1. bulk solid phase of CaF$_{2}$ (Fm-3m), etch reaction CaF2(s) + pyridine(g) → CaF2(py)(g) (py = pyridine): RPBE//r²SCAN+rVV10 (remark: only r2SCAN+rVV10 has a lab check's verdict) total reaction energy per atom removed 2.32 eV
2. amorphous InGaZnO$_{4}$ with a surface OH density of 6.9 nm⁻², band of the symmetric Si-Cl stretch of Cl bonded to Si (mixed with the Si-Si stretch of Si bonded to three Cl and Si; the highest in wavenumber of 3 such; one mode per cell) at the reacting site after the step O-H* + Si2Cl6 → O-Si(SiCl3)Cl2* + HCl (SiCl3 = trichlorosilyl), cell area 1.2 nm²: PBEsol (remark: one small patch, and a learned potential made the glass; the product may have lower forms) average length of the bonds undergoing the stretching vibration 2.058 angstrom
3. polar Pca2₁ HfO$_{2}$ with cation-site fractions of 6.25% Sc and 6.25% P, zero external stress, random alloy modelled by one Hf$_{28}$Sc$_{2}$P$_{2}$O$_{64}$ SQS: r²SCAN+rVV10 average Bader charge of Sc 2.13 e, average Bader charge of Hf 2.73 e, average Bader charge of P 3.79 e, average Bader charge of O -1.38 e
4. AlN (aluminum nitride), magnesium-for-aluminum substitution complexed with a calcium-for-aluminum substitution, most stable configuration of each charge state: r2SCAN (remark: not checked against measurements) relaxation volume (charge state -1, electron reservoir at the VBM) 16.6 Å3, defect relaxation volume in charge state -1 at E$_{F}$ = E$_{CBM}$ 9.9 Å3, slope of defect formation energy vs. (001) biaxial tensile strain, charge state -1, Fermi level at VBM -515 meV/%, strain derivative of the defect formation energy for uniaxial stress along [100] (tensile strain positive), charge state -1, E$_{F}$ at the VBM, minimum over defect orientations -184 meV/%, max. dE_f/dε over orientations (uniaxial stress ∥ [100], tensile ε > 0, q = -1, E$_{F}$ = E$_{VBM}$) -183 meV/%
5. β-gallia (C2/m), missing oxygen atom complexed with a sulfur-for-oxygen substitution, charge +1, spin 1/2, on the O site with 3 Ga at a mean 1.91 Å and the O site with 3 Ga at a mean 1.91 Å, about C1 symmetry, nucleus: Ga with 3 O at 1.85 to 1.89 Å, with the most spin: DD-PBE0 on HSE06 geometries (remark: this charge is never the stable one) C$_{Q}$(⁶⁹Ga) 16.9 MHz, Voronoi atomic spin population ρ 0.400 electrons
6. hydroxylated anatase TiO2(001), with 4.7 terminal OH per nm², surface O atom (bonded to H and Ti, and to Ti of the adsorbate; 0.3 Å above the adsorbate-free surface's top heavy atom) beside the adsorbed product of the step O-H* + TiI4 → O-TiI3* + HI, coverage 0.78 per nm²: PBEsol ΔSCF on r²SCAN+rVV10 geometries (remark: its lab check passed, but had no case like this; the real surface's full reconstruction is left out; the product may have lower forms) O 1s core-level binding energy (CLBE, from the surface's pre-adsorption vacuum level, aligned to one measured peak) 537.15 eV, O 1s chemical shift referenced to the substrate's own O 1s line 1.46 eV
7. HCOOH* decomposition into HCO* and OH* on the Rh(111) surface carrying 1.3 acac groups per nm², 1.57 nm² cell, acac: acetylacetonate: optB88-vdW//rev-vdW-DF2 (remark: the same calculation in rev-vdW-DF2 missed its lab check on clean surfaces' barriers; the barrier may be too high, as the path starts above the reactants' lowest state; the clean surface's value is doubtful; the clean surface's cell may differ in width) transition-state energy relative to that on the clean surface, both referenced to the gas phase -0.05 eV
8. amorphous multicomponent oxide with In, Ga and Zn cations in a mole ratio of 5:1:6, O atom (of a hydroxyl; neighbours Zn at 1.94 Å (which has 4 O), In at 2.14 Å (5 O); H at 0.976 Å; 0.98 Å from the defect) at interstitial H (charge -1; as a hydroxyl; nearest metals Zn at 2.3 Å, In at 2.5 Å, Ga at 2.8 Å, In at 3.0 Å and Zn at 3.2 Å): LAK ΔSCF on r²SCAN geometries (remark: a learned potential made the glass; it may ionize in a larger cell; metals trap two of the electrons, and in HSE06 such forms are almost never as stable as charge +1; includes a lasting rearrangement of the glass; without the cell's charged background, about 0.2 eV higher per unit of positive charge) O 1s core-level binding energy shift relative to the O average in the defect-free film 1.46 eV
9. antipolar orthorhombic (Pbca) ZrO2 with Al on 12.5% of the cation sites and compensating vacancies on 3.12% of the O sites, with the dopants clustered on neighbouring sites, fully relaxed Zr$_{28}$Al$_{4}$O$_{62}$ supercell: LDA (remark: not checked against measurements) minimum pseudocubic lattice parameter 4.942 angstrom, intermediate-length cell edge in the pseudocubic setting 4.964 angstrom, longest pseudocubic lattice parameter 5.173 angstrom
10. Li-substituted polar orthorhombic HfO$_{2}$ with Li on 6.25% of cation sites and 4.69% of the O sites vacant to compensate it, zero external stress, one Hf$_{30}$Li$_{2}$O$_{61}$ SQS supercell, one domain, index 1 for the long axis and 3 for the polar axis, pointing along P relative to fluorite: HSE06 (remark: not checked against measurements) C$_{11}$ 299 GPa, C$_{22}$ 382 GPa, C$_{33}$ 398 GPa, C$_{23}$ 125 GPa, C$_{13}$ 95 GPa, C$_{12}$ 123 GPa
11. amorphous Ga-Zn mixed oxide with a molar Ga-to-Zn ratio of 2:1, O atom (bonded to 2 Ga and 1 Zn; 3.70 Å from the defect) at interstitial H (charge -1; as a hydroxyl; nearest metals Ga at 2.2 Å, Ga at 2.2 Å, Zn at 2.4 Å, Ga at 2.9 Å and Ga at 3.1 Å): r2SCAN (remark: not checked against measurements; a learned potential made the glass; metals trap two of the electrons; without the cell's charged background, about 0.2 eV higher per unit of positive charge; with the core hole its sign may differ) initial-state ΔBE(O 1s) vs. the O mean in the defect-free film 0.12 eV, initial-state chemical shift of the O 1s XPS binding energy from the same atom's defect-free value 0.09 eV
12. Mg_n cluster (n = 2) on a clean wurtzite ZnO(10$\bar{1}$0) slab, lowest-energy isomer identified, without surface reaction: r²SCAN+rVV10 (remark: this method missed its lab check; rests on an intact structure that is metastable against reacting with the surface) cluster binding energy per atom vs. separated adatoms on the surface (positive = bound) 0.09 eV, dissociation energy for loss of one atom as an isolated adatom 0.18 eV, E$_{form}$ per atom (vs. bulk metal) -0.31 eV, binding energy per atom relative to free atoms (positive = bound) 2.13 eV
13. CH$_{3}$CH$_{2}$OH* dissociation to CH$_{3}$CHOH* + H* on CO/Ru(0001) with 9.8 CO species/nm², surface cell area 1.02 nm²: r²SCAN+rVV10//rev-vdW-DF2 (remark: the same calculation in rev-vdW-DF2 missed its lab check on clean surfaces' barriers; the barrier may be too high, as the path starts above the reactants' lowest state; any barrier to entering the layer is left out) transition-state energy relative to the gas-phase reactant 0.06 eV
14. InP (indium(III) phosphide), interstitial magnesium atom, net charge +2 e: HSE06 (partly with r²SCAN force constants) + T-matrix (remark: not checked against measurements; the defect's scattering is probably a little low; a charged defect's resonance can depend on the cell's size) frequency of the lowest phonon-scattering resonance, sharp or broad, determined from scattering phase shifts 3.0 THz
15. cadmoselite (cadmium selenide), interstitial platinum atom: DD-RSH-CAM (remark: a lower state may be missing; a further charge may be stable; this method missed its lab check) highest stable charge state 2 e, lowest value of q among the stable charge states 0.00 e
16. cubic yttrium(III) oxide (Ia$\bar{3}$), hafnium-for-yttrium substitution, 6-fold O-coordinated Y site, mean distance 2.28 Å, total magnetic moment 1 μB for q = 0 and 0 μB for q = -1, metastable configuration for q = -1: HISS (remark: a lower electronic state was found; such barriers missed their lab check, and real ones can be far lower) classical electron capture barrier at charge 0 from the configuration coordinate diagram 0.19 eV, Marcus activation energy for electron capture by the defect in charge state 0 0.18 eV
17. wurtzite GaN (P63mc), Ru on Ga's site, charge -1, spin 2, about Cs symmetry, nucleus: N with 3 Ga at 1.90 Å and 1 Ru at 2.13 Å, 2.13 Å from the atom with the most spin: r²SCAN on HSE06 geometries (remark: the ground state is unsure; in a test radical the isotropic part was over 25% off the all-electron value) isotropic ¹⁴N hfcc 5.74 MHz, axial part b of the ¹⁴N hyperfine interaction (A∥ = a$_{iso}$ + 2b) 0.75 MHz
18. polar Pca2₁ ZrO$_{2}$ with cation-site fractions of 3.12% Ba and 6.25% Nb, cell relaxed to zero stress, single Zr$_{29}$Nb$_{2}$BaO$_{64}$ SQS, all units switched together through Pbcm, oxygen penetrating the cation planes: r²SCAN+rVV10 mean displacement of the anion sublattice relative to the cation sublattice 0.696 angstrom, path-averaged effective charge of an anion -2.02 e
19. gas-phase oxidative addition Ir(hfac)(CO)2 + N2H4 → Ir(hfac)(NH2)2(CO)2, hfac: hexafluoroacetylacetonate: transition-state theory with Eckart tunneling on r²SCAN-D4//ωB97X-D3(BJ) (remark: the same calculation in ωB97M-V missed its lab check on rates; spin-contaminated; may be far slower at low pressure) log10 of the high-pressure-limit rate constant (cm³ molecule⁻¹ s⁻¹) at 100 °C -34.0, log10 of the high-pressure-limit rate constant (cm³ molecule⁻¹ s⁻¹) at 200 °C -29.8, log10 of the high-pressure-limit rate constant (cm³ molecule⁻¹ s⁻¹) at 300 °C -27.1, log10 of the high-pressure-limit rate constant (cm³ molecule⁻¹ s⁻¹) at 400 °C -25.2
20. the aqueous cleavage of the Si-O bond of Si(OH)3-OH by water, no further explicit waters, etchant at 1 mol/L, associative path: DLPNO-CCSD(T)/CBS//B3LYP-D4 plus ωB97M-V/SMD solvation (remark: this method missed its lab check) complexation free energy at 25 °C (reactant complex minus separated reactants) 6.7 kJ/mol, ΔG of TS1 for Si-O bond formation at 25 °C with respect to the separate reactants 109.5 kJ/mol, Gibbs free energy of the intermediate (adduct) relative to the separated reactants at 25 °C 104.8 kJ/mol, ΔG(TS2, Si–O cleavage + H transfer) vs. separated reactants at 25 °C 148.4 kJ/mol, ΔG of the product complex vs. separated reactants (25 °C) 8.0 kJ/mol
21. isolated Ge adatom on Hf(0001): PBEsol shortest interatomic distance to Hf at the equilibrium adsorption site (lowest in energy) 2.68 angstrom, Δz from the clean surface's topmost atom, at the most stable binding site 1.94 angstrom, absolute Hirshfeld spin moment of the adatom at its most stable site 0.00 μB, hcp-site energy referenced to the fcc site -0.160 eV
22. CuAu-type In$_{0.5}$Ga$_{0.5}$As, interstitial hydrogen atom complexed with a carbon-for-arsenic substitution, In and Ga in alternate (001) planes (the real alloy is mostly random), charge 0, Cs symmetry, local vibrational mode: the 2nd highest of 6, a bend or wag of H across its bond to C: r2SCAN (remark: the structure may be metastable in r2SCAN) harmonic vibrational frequency shift on substituting ¹³C for the defect's ¹²C -3.9 cm⁻¹
23. oxidation of the Si-Si bond of SiH(OH)$_{2}$-SiH$_{3}$ (Si cluster model) by peracetic acid(aq) with HF(aq), 3 more explicit waters, c(etchant) = 1 mol/L, etchant preassembled, oxidation in multiple steps: LC-ωPBE-D3(BJ)/SMD//B3LYP-D4 (remark: this method missed its lab check) complexation free energy at 25 °C (reactant complex minus separated reactants) 13.7 kJ/mol, ΔG of the first intermediate (adduct) vs. separated reactants at 25 °C 65.1 kJ/mol, Gibbs free energy change from the separated reactants to the second intermediate, an adduct, at 25 °C 36.4 kJ/mol, Gibbs energy of the third transition state relative to the separated reactants (2 Si-O bonds form, Si-Si breaks and O-O breaks, 25 °C) 85.5 kJ/mol, ΔG of the product complex vs. separated reactants (25 °C) -526.4 kJ/mol
24. restructured amorphous Si$_{3}$N$_{4}$ with fluorine and NH, one impact of a neutral 5 eV O atom, normal incidence, aim point 0.1 Å from the highest-lying Si, line–atom distances 0.69 Å (F, 0.6 Å above top) and 0.10 Å (Si, 0.8 Å below top), 0 K slab: r²SCAN+rVV10 on r²SCAN geometries (remark: not checked against measurements; one trajectory, not a mean; a learned potential made the glass) net energy change after the O impact: relaxed slab with the O plus whatever left it at rest, minus pristine slab plus free O -2.87 eV
25. ZrO$_{2}$ in the amorphous state, reaction Zr-O + HBr → Zr-Br + H-O of one molecule with one Zr-O bond, one representative bond, d(Zr–O) = 2.18 Å, forming ∠Zr–O–Zr = 102° and 103°, attacked Zr bound to 7 O, leaving O to 3 Zr: r²SCAN on r²SCAN+rVV10 geometries (remark: not checked against measurements; a learned potential made the glass; other bonds change too; the search is unsure in glasses with a metal) insertion energy of the intact molecule from the gas phase to a site beside the bond in the empty glass 4.54 eV
26. α-cristobalite SiO2(101) with 4.9 single silanols per nm², band of the Mo-O stretch of O bonded to Mo (the lower in wavenumber of 2 such; one mode per cell) at the reacting site after the step O-SiMe3* + MoO2Cl2 → O-MoO2Cl* + SiMe3Cl (earlier: SiMe3(NMe2) binds at O-H and loses NMe2 as HNMe2), 1.6 nm² cell: rev-vdW-DF2 (remark: not checked against measurements; the product may have lower forms) absolute IR intensity A per cell (E-field perpendicular to the surface) 34 km/mol
27. monoclinic hafnium dioxide, scandium-for-hafnium substitution complexed with a niobium-for-hafnium substitution, charge -1, spin 1/2, about C1 symmetry, nucleus: Nb with 7 O at 1.96 to 2.28 Å, part of the defect and with the most spin: PBEsol on HSE06 geometries (remark: transition-metal guests' couplings missed their lab check; much of the isotropic part may be the PAW potential's error; the PAW potential put a test molecule's isotropic part far off; the orbital term is left out, and may be large) A$_{iso}$(⁹³Nb) -132 MHz
28. In replacing As near the interface of HfO$_{2}$ on In-terminated InAs(001), 5.0 Å into the InAs from interface 2, the lower cation-terminated (001) face of InAs against HfO2, at a site bonded to 4 In: HISS (remark: one site in one model; one charge is only metastable; the same calculation in HSE06 missed its lab check) E$_{t}$ − E$_{v}$ (+2/+1), InAs -0.02 eV, E$_{t}$ − E$_{v}$ (-1/-2), InAs 0.92 eV
29. Al(CH$_{3}$)ClI adsorbed on Al/Cu-terminated θ-CuAl$_{2}$ (101) slab: rev-vdW-DF2 (remark: this method missed its lab check) adsorption energy, with more negative values meaning stronger binding -1.58 eV, formation energy referenced to solid Al and gas-phase CH$_{4}$, HCl, HI and H$_{2}$ -2.99 eV
30. CH$_{3}$CH(CH$_{3}$)OH* → CH$_{3}$CH(CH$_{3}$)O* + H* step on Mo(110) with a PhCH3 precoverage of 1.1 nm⁻², surface cell area 1.75 nm²: rev-vdW-DF2 r(O···H) of the scissile bond in the transition structure 1.18 angstrom, ν$_{imag}$ of the transition state (magnitude, slab frozen) 1052 cm⁻¹, net Bader charge on the adsorbate in the activated complex -0.39 e, zero-point energy contribution to the forward activation barrier -0.17 eV
31. an O vacancy with added S near the interface of amorphous HfO2 on amorphous In2O3, 5.4 Å into the amorphous HfO2 from interface 1: TASK (remark: one site in one model; shallow levels aren't counted; the defect moves or rebonds away from this site; includes a wider rearrangement of the stack; a more oxidized form may be more stable; its depth differs with its charge) stable defect charge at E$_{F}$ − E$_{V}$ = 0, with E$_{V}$ that of a-In$_{2}$O$_{3}$ 6 e, equilibrium charge state at E$_{F}$ = E$_{C}$ in a-In$_{2}$O$_{3}$ 0.00 e
32. Cu (Fm-3m), cleavage through a sheet of Zn on Cu sites in the (100) plane, 3.92 Zn per nm² or 1 per 4 primitive cells of the plane, neutral cell, cut between atomic planes 1.79 Å apart: RPBE on rescaled r²SCAN geometries (remark: the same calculation in r2SCAN missed its lab check) E$_{seg}$ per Zn atom (bulk → relaxed cleavage surface, negative values weaken cohesion) -0.23 eV, relative change in relaxed cleavage energy compared with the pristine crystal -5.6 %